RuNi in P3m1, no. 156, (11-20) slab, 5.2 Å slab by HSEsol (remark: doubtful) => work function φ 4.42 eV
CeRuSn in C2/m, (001) surface, 14.4 Å film by r2SCAN+SOC => work function φ 4.12 eV
Y3PdAg2 in P4/mmm, no. 123, (110) slab, 5.0 Å slab by r2SCAN+SOC => work function φ 3.12 eV
Fe2Co3Pd3 in P3m1, (11-20) surface, 4.0 Å film by HSE06 => work function φ 4.17 eV
CrBr2 in P42/mnm, (001) surface, 9.4 Å film by vdW-DF-cx => work function φ 4.90 eV
γ-lithium iron dioxide, (001) slab, 6.1 Å slab by PBEsol => work function φ 4.46 eV
CsRbAuP in Ama2, no. 40, (010) slab, 11.4 Å slab by LDA => work function φ 1.05 eV
Ca2Au2Cu in Immm, no. 71, (100) slab, 6.3 Å slab by AM05 => work function φ 2.79 eV
MgLaNi2As2 in P-3m1, no. 164, (11-20) slab, 8.2 Å slab by HSE06 => work function φ 3.82 eV
TiAu, (100)-oriented slab, ~14 Å thick, outermost Au replaced by Ag by SOGGA => work function φ 4.36 eV
ZrCr6Ge6 in P6/mmm, no. 191, (10-11) slab, 3.8 Å slab by r2SCAN+rVV10 => work function φ 4.69 eV
BaAgZn2 in R-3m, no. 166, (11-20) slab, 6.7 Å slab by HSE06 => work function φ 2.92 eV
Sc3Ir2Sn in P4/mmm, no. 123, (110) slab, 8.8 Å slab by HISS+SOC => work function φ 3.96 eV
MoCr, (110)-oriented slab, ~10 Å thick, outermost Cr replaced by Ti by PBEsol => work function φ 4.83 eV
RhPd in P-3m1, (0001) surface, 8.9 Å film by r²SCAN => work function φ 5.09 eV
Rh2NiSn in Fm-3m, (110) surface, 4.3 Å film by PBEsol => work function φ 4.75 eV
Ba2Au6Ge3 in P-62m, no. 189, (10-10) slab, 6.8 Å slab by PBEsol => work function φ 3.12 eV
WSnS4 in C2/m, no. 12, nanosheet, 4 monolayers by rev-vdW-DF2 (remark: doubtful) => work function φ 6.07 eV
Ir2InGa in P4/mmm, (110) surface, 6.3 Å film by PBEsol => work function φ 4.80 eV
TiSiSb in P4/nmm, no. 129, (100) slab, 7.2 Å slab by r²SCAN => work function φ 4.30 eV
RhIn2, (10-10) film, about 13 Å thick by HSE06 => work function φ 4.14 eV
Ir4Pt5 in I4/mmm, no. 139, (100) slab, 4.1 Å slab by r²SCAN => work function φ 5.30 eV
Ta5Ni8 in R-3m, no. 166, (10-11) slab, 12.2 Å slab by r²SCAN => work function φ 4.58 eV
LaVNiP2 in I-4m2, no. 119, (100) slab, 5.7 Å slab by PBEsol => work function φ 3.84 eV
MnCo4 in I4/m, no. 87, (101) slab, 8.7 Å slab by optPBE-vdW => work function φ 4.62 eV
Ti3GeC in Cmcm, no. 63, (110) slab, 6.0 Å slab by LDA => work function φ 3.34 eV
HfTaC2 in P4/nmm, no. 129, (100) slab, 9.6 Å slab by HSE03 => work function φ 3.63 eV
Ti4NbRu5 in P4/mmm, (110) surface, 4.3 Å film by BLYP => work function φ 3.68 eV
Y3PtIn3Sn2, (10-10) film, about 13 Å thick (on the ordered crystal's own axes) by TM => work function φ 3.53 eV
Sr2Ni3 in P-3m1, no. 164, (10-10) slab, 10.5 Å slab by PBEsol (remark: doubtful: the cells may be in different spin or electronic states, so their differences needn't come from the stated change) => work function φ 2.95 eV
MgScNi in Cmcm, no. 63, (001) slab, 9.4 Å slab by HSE06 => work function φ 3.42 eV
TaW2Mo in Imm2, no. 44, (010) slab, 6.7 Å slab by PBEsol => work function φ 4.80 eV